Calculated properties

zirconium gallium selenide (ZrGaSe) (P4/nmm), (100) face, 7.3 Å film by r2SCAN -> work function φ 4.41 eV
Ru-Rh-Al compound Ru2RhAl3 (P-3m1), (10-10) face, 7.3 Å film by WC -> work function φ 4.35 eV
HfTi3Pd2 (P4mm), (110) surface, 4.4 Å film by HSE06 -> work function φ 4.14 eV
Gd-Pd-Bi compound GdPdBi, thin (110)-oriented layer, about 12 Å thick by HSE06 -> work function φ 3.54 eV